Calculated properties

## melt-quenched amorphous InGaZnO₄ (quench rate 270 K/ps), H atom (neighbours Ga at 1.64 Å (which has 3 O), Zn at 1.77 Å (3 O); nearest O at 2.69 and 2.74 Å) at an O vacancy holding two H (charge +2; as one H on metal and a hydroxyl; the missing O was bonded to 2 Ga and 1 Zn; nearest metals Ga at 1.8 Å, Zn at 1.9 Å, Ga at 2.4 Å, In at 2.8 Å and Zn at 3.6 Å)
LAK on r2SCAN geometries results
remark: such values missed their lab check, which had only other elements; a learned potential made the glass; includes a lasting rearrangement of the glass
quadrupolar coupling C_Q(²H): 0.074 MHz
quadrupolar asymmetry: 0.32